Simulation summary

[RPBE ΔSCF on r²SCAN+rVV10 geometries] pristine W(110), surface W atom (bonded to 10 W, and to 2 C of the adsorbate; level with the adsorbate-free surface's top heavy atom; one of 2 alike) beside intact adsorbed RuCp2, coverage = 0.88/nm2 (remark: its lab check passed, but had no case like this; partly dissociated, with a bond stretched by over 18%): BE(W 4f7/2) relative to the Fermi edge with single-line experimental calibration = 31.09 eV, W 4f7/2 binding energy shift relative to the substrate peak = -0.30 eV